DFT results

Task: estimate the PBE+D3(BJ) result for chalcopyrite CaGeN2 (110) (5.7 Å thick film).
Answer: ionization energy 4.11 eV

Q: What does r2SCAN give for a neutral aluminum-on-titanium antisite defect (site 1 of 2) in Al8RuTaTi2 (#38) (supercell size: 36 atoms)?
A: The density of states within about 0.4 eV of the Fermi level is 0.486 states/eV per atom.

Task: estimate the PBEsol result for arsenic at the sulfur position (site 1 of 2) in a sheet of Hf3S5Se (with 5% arsenic).
Answer: work function 6.06 eV

Task: estimate the AM05 result for vanadium at the titanium position in rhombohedral TiBaO3 (1/7 substitution).
Answer: net spin moment of the cell 1 μB and largest spin moment on one atom 0.645 μB